Calculated properties

Crystal & Space group & Functional & Calculated band-gap energy [eV] \\
\hline
O8 Pb1 Ra1 S2 & Pmc2$_{1}$, #26 & HSE06 hybrid DFT & 6.2 \\